Calculated properties

Within transition-state theory on r2SCAN+rVV10, the reaction B-N + NH3 → B-NH2 + H-N of one molecule with one B-N bond in amorphous SiBCN with 8 at.% H (Si28B24N54C8H10 model) (at a single typical bond 1.58 Å long, where the attacked boron has 3 B–N bonds and the leaving nitrogen has 3 N–B and 1 N–Si bonds, the reacting one at 103°, 106° and 136° to the others) (remark: not checked against measurements; the glass is a bond-switching model; other bonds change too; includes the molecule's move from another atom, where it may react more easily; no tunnelling or back reaction) is found to have a base-10 logarithm of the ZPE-inclusive rate prefactor in s⁻¹ at 25 °C of 14.3, a base-10 logarithm of the ZPE-inclusive rate prefactor in s⁻¹ at 400 °C of 13.5 and a base-10 logarithm of the ZPE-inclusive rate prefactor in s⁻¹ at 900 °C of 13.3. Pd adatom on a freestanding 2H-MoTe2 monolayer was studied in HSE06 (remark: a hybrid suits the metal reservoir poorly; not checked against measurements), where its uncharged-defect formation energy (μ_Pd from bulk fcc Pd) equals 1.01 eV. An ordered monolayer of the carboxylic acid C11H5F17O2 (R-COOH → RCOO* + ½ H2, R = 1H,1H,2H,2H-perfluorodecyl) on (110) face of bare molybdenum (coverage 2.86 molecules nm⁻², 1 per surface cell) was studied in r2SCAN+rVV10 on rev-vdW-DF2 geometries (remark: not checked against measurements; a carboxylate has bent over, and binds through its carbon too), where its energy change per molecule on reaction of the gas with the uncoated surface (negative if energy is released) equals -3.19 eV. The band of the bend of OH bonded to Hf (mixed with the torsion of OH bonded to Hf; the lower in wavenumber of 2 such; one mode per cell) at the reacting site after the step Mo(CO)6 → Mo(CO)5* + CO on hydroxylated (-111)-oriented monoclinic HfO2 surface with 2.3 × 10¹⁴ terminal and 2.3 × 10¹⁴ bridging OH per cm² (cell area 1.3 nm²) was studied in r2SCAN+rVV10 (remark: the product may have lower forms; less sure, as it couples to atoms that were held), where its participation of the named motion in the band equals 74 %.